DFT results

## ordered CsBr0.5I0.5 (P4/mmm)
BLYP results
B0: 10 GPa

## face-centered cubic Pt
MACE-MPA-0 (machine-learned potential) results
B0: 250 GPa
experiment: bulk modulus = 277 GPa (fcc)

## ordered Sn0.5Ge0.5Se (P4/mmm)
PET-OMAD-S (machine-learned potential) results
B0: 63 GPa

## ordered In0.5Ga0.5P0.5As0.5 (P3m1)
PET-MAD-S 1.6 (machine-learned potential) results
B0: 64 GPa

## Cd2SnGeO6 (R3)
GGA-PBEsol results
B0: 169 GPa

## Ba2HfZrO6 (P4/mmm)
PBE+D3(BJ)-ATM results
B0: 158 GPa

## Fe (Fm-3m)
PET-OMat-S (machine-learned potential) results
B0: 109 GPa
experiment: Fe (cubic): bulk modulus = 166.93 GPa (298 K)

## Ni3O4 (Fd-3m)
GGA-PBEsol results
B0: 226 GPa